Crystal; Symmetry; Case; Functional; Result
CrMgRbI6; P312, trigonal; -; hybrid DFT (HSE06); formation energy -1.13 eV atom⁻¹
Sn2TiSc3N2; P3m1, trigonal; ε_biax = +0.8% in the (0001) plane; mBEEF; DOS within ~0.2 eV of E_F 0.397 states/eV per atom